First-principles data

With DFT-r2SCAN, we obtain for Hf0.55Y0.36Al0.09O1.78 glass (remark: a learned potential made the glass) a static dielectric constant of 19.4.
Calculations on Se0.44Ge0.33S0.23 glass with r2SCAN with HSE06's shift (remark: a learned potential made the glass; this method failed a lab check: Tauc gap, between like materials) yield a calculated Tauc gap of 1.59 eV.
With r2SCAN+rVV10, we obtain for Si0.51Al0.49O1.75 glass (remark: a learned potential made the glass) a density of 2.603 g/cm³, a Young's modulus of 86.5 GPa, a mean coordination of the cations of 4.19, a mean bond length of 1.714 Å and a formation energy of -3.04 eV/atom.
With r2SCAN+rVV10, we obtain for silicon lanthanum oxynitride glass (Si0.8La0.2O0.76N0.76) (remark: a learned potential made the glass) a density of 3.620 g/cm³, a Young's modulus of 121 GPa, a mean coordination of the cations of 4.56, a mean bond length of 1.950 Å and a formation energy of -2.13 eV/atom.